Calculated properties

compound	symmetry	case	theory	remark	result
BaCoIn3	Pm-3m	-	SevenNet-0 (machine-learned potential)	-	G_Hill 16.47 GPa; Young's modulus E in the Hill approximation 45.13 GPa; elastic stiffness constant C11 106.7 GPa; elastic stiffness constant C12 33.50 GPa; elastic stiffness constant C44 9.01 GPa; polycrystalline Poisson's ratio ν (Hill average) 0.370
Sn2PbSi5	Cm	-	r2SCAN	doubtful: the gap is so narrow that the bands may be crossed or inverted	calculated VBM–CBM gap 0.09 eV
Ni2PdCu3P6	R-3, #148	-	AM05	-	near-Fermi-level density of states (DOS, window half-width ≈ 0.4 eV) 0.368 states/eV per atom
Zr5Ru3	P4/mmm, #123	-	PBEsol	-	near-Fermi-level density of states (DOS, window half-width ≈ 0.2 eV) 0.708 states/eV per atom
InGaSe2I2	Cm, #8	(010) biaxial strain, ε = -1.5%	r2SCAN+D3(BJ)	-	calculated VBM–CBM gap 1.45 eV
SrSbNO2	Ima2, #46	-	revPBE0	-	calculated smallest valence-to-conduction band gap at the same k-point 2.124 eV
Al5P3AsSb	R3m	-	r2SCAN	-	calculated smallest valence-to-conduction band gap at the same k-point 1.152 eV
ScAlWO6	P-31c	-	PET-OMat-S (machine-learned potential)	-	cell volume per atom 10.8 Å³/atom
ZnHfO3	R-3, #148	-	r2SCAN+D3(BJ)-ATM	-	effective mass of electrons 0.41 m₀
MnFeCo2Ni8	Fmm2, #42	-	BEEF-vdW	-	ΔHf -0.03 eV per atom
HfAu4Zn3	P4/mmm, #123	-	AM05	-	near-Fermi-level density of states (DOS, window half-width ≈ 0.2 eV) 0.388 states/eV per atom
HgZnSSe	R3m	-1.5% biaxial strain in the (0001) plane, other dimensions held	PBEsol	-	strain energy 4.535 meV atom⁻¹; average in-plane normal stress (+ tensile, − compressive) -2.098 GPa